Simulation summary

zinc-blende aluminum nitride, Na-on-Al substitution, substitution level 1/27
functional: PBEsol
ΔE_sub: 7.10 eV